Simulation summary

Cu (Fm-3m), foreign Mn atom on the (100) crystal face, unreconstructed, with the step along [011], on the vicinal (9 -1 1) surface with terraces 11.4 Å wide, one Mn per 7.6 Å of step, with Mn attached to the step as an adatom | DFT-PBEsol | vertical position with respect to the bulk-terminated step edge (positive upward): -0.02 Å | Δx from the unrelaxed step edge (+x towards the lower terrace): 2.47 Å | shortest Mn-Cu interatomic distance: 2.47 Å